Computed values

GaAsCl (space group P-3m1, No. 164) | r²SCAN+rVV10 | calculated least direct gap: 0.79 eV
HgTlF2 (space group C2/m, No. 12) | HSE06 | calculated least direct gap: 3.45 eV
InBa2O3F (space group I4mm, No. 107) | r²SCAN+rVV10 | calculated least direct gap: 3.68 eV
Al3YC3 (space group R3m, No. 160) | HSE06 | calculated least direct gap: 1.93 eV